Simulation summary

Task: estimate the HSE06 result for the (100) surface of tetragonal Ti4N3 in I4/mmm (4.2 Å film).
Answer: work function φ 2.82 eV

Q: What does LDA give for an ultrathin sheet of monoclinic ordered Hf0.8Zr0.2Se1.6Te0.4 in Cm (2 layers)?
A: The work function φ is 5.30 eV.

Q: What does r2SCAN give for the (100) surface of monoclinic Ti2IrO5 in C2/m (9.6 Å film)?
A: The work function φ is 5.62 eV.

Task: estimate the N12 result for a film, in (010) orientation, of Co2Ni3As2 (about 11 Å thick (on the ordered crystal's own axes), with Mn for the outermost Co).
Answer: work function φ 3.40 eV

Task: estimate the vdW-DF-cx result for the (110) surface of MoCr in Pm-3m (12.7 Å film).
Answer: work function φ 4.78 eV

Task: estimate the HSE06 result for P incorporated on the Se sublattice (PSe) (site 4 of 8) in a sheet of ordered Hf0.6Zr0.4S0.4Se1.6 (12.5% P) (remark: doubtful: the k-mesh, or the interpolation on it, may be too coarse).
Answer: work function φ 6.19 eV

Task: estimate the LDA result for the (110) surface of tetragonal RuCuAl3 in I4mm (4.4 Å film).
Answer: work function φ 4.62 eV

Q: What does PBEsol give for the (110) surface of RhSn4 in Ccce (11.1 Å film)?
A: The work function φ is 4.23 eV.

Task: estimate the HSE06 result for the (100) surface of orthorhombic Y2RhNiAl in Imm2 (4.1 Å film).
Answer: work function φ 3.24 eV

Task: estimate the PBEsol result for the (100) surface of triclinic Au6Cu3Ga2 in P-1 (4.6 Å film).
Answer: work function φ 4.84 eV

Task: estimate the HSEsol result for the (010) surface of monoclinic Zr2Ta3Ge4 in P21/c (10.4 Å film).
Answer: work function φ 3.66 eV

Task: estimate the r2SCAN result for a film, in (110) orientation, of Ir2ZnAl (about 13 Å thick, with Co for the outermost Ir).
Answer: work function φ 4.88 eV

Task: estimate the mBEEF result for the (001) surface of Y2Al in Pnma (14.1 Å film).
Answer: work function φ 3.45 eV

Q: What does HSE06 give for a film, in (001) orientation, of Mg2Pd2Ga3 (about 12 Å thick (on the ordered crystal's own axes), with Al for the outermost Ga)?
A: The work function φ is 3.79 eV.

Q: What does optB88-vdW give for the (100) surface of BaAgCuSb2 in P4/nmm (4.7 Å film)?
A: The work function φ is 3.76 eV.

Q: What does r2SCAN give for the (001) surface of Ag8Cu in C2/m (10.7 Å film)?
A: The work function φ is 4.21 eV.

Q: What does r2SCAN give for the (110) surface of VRuIrGa in F-43m (6.4 Å film)?
A: The work function φ is 4.80 eV.

Task: estimate the HSE06 result for the (110) surface of tetragonal NbV4W5 in P4/mmm (8.7 Å film).
Answer: work function φ 4.93 eV

Q: What does HSE06 give for the (11-20) surface of trigonal TiNbMo in P3m1 (6.7 Å film)?
A: The work function φ is 4.60 eV.

Task: estimate the r2SCAN result for the (001) surface of monoclinic Ba3In2Ge4 in C2/m (17.4 Å film).
Answer: work function φ 3.53 eV

Q: What does BEEF-vdW give for the (100) surface of monoclinic Ta6Nb in C2/m (10.3 Å film)?
A: The work function φ is 4.32 eV.

Task: estimate the PBEsol result for the (10-10) surface of Sc2InN in P63/mmc (8.4 Å film).
Answer: work function φ 3.49 eV

Q: What does rMS-RPBEl give for the (110) surface of cubic TiPdZn2 in F-43m (10.8 Å film)?
A: The work function φ is 4.15 eV.

Task: estimate the PBEsol result for the (100) surface of tetragonal Co3Ni in I4/mmm (7.0 Å film).
Answer: work function φ 4.83 eV

Task: estimate the BEEF-vdW result for the (110) surface of tetragonal Ta8Ru in I4/mmm (6.9 Å film).
Answer: work function φ 5.03 eV

Task: estimate the PBEsol result for the (111) surface of L12 Fe3Ni in Pm-3m (4.0 Å film).
Answer: work function φ 4.96 eV

Q: What does r2SCAN give for the (100) surface of monoclinic Au2Ag3In2 in C2/m (9.6 Å film)?
A: The work function φ is 4.19 eV.

Q: What does HSE03+SOC give for the (11-20) surface of trigonal Ta2Mo2CN in P-3m1 (9.3 Å film)?
A: The work function φ is 3.78 eV.

Task: estimate the PBEsol result for the (101) surface of tetragonal Nb2Cu in I4/mcm (3.8 Å film).
Answer: work function φ 4.27 eV

Task: estimate the r2SCAN result for Ni incorporated on the Co sublattice (NiCo) in a sheet of CoO2 (1 in 12).
Answer: work function φ 8.03 eV

Task: estimate the HSE06 result for the (110) surface of orthorhombic PdZn5 in Amm2 (5.8 Å film).
Answer: work function φ 4.06 eV

Q: What does r2SCAN give for the (11-20) surface of hexagonal Nb4GeC2Sb in P-6m2 (8.2 Å film)?
A: The work function φ is 4.01 eV.